transition-state theory on rev-vdW-DF2//r2SCAN+rVV10 gives the reaction O-WF5* + H2O2 → O-WF4(OOH)* + HF (co-reactant's ligand exchange; following O-H* + WF6 → O-WF5* + HF; the grafted W is bonded to one O of the surface) on α-cristobalite SiO2(101) with single silanols (one OH per surface Si) at 4.9 per nm² (lateral cell area of 1.63 nm²) (remark: r2SCAN+rVV10 missed its lab check on barriers; a lower path may exist; the products lie above the transition state) a log10[k(300 °C)/s⁻¹], starting from the adsorbed state of 3.5 and a log10[k(400 °C)/s⁻¹], starting from the adsorbed state of 4.5.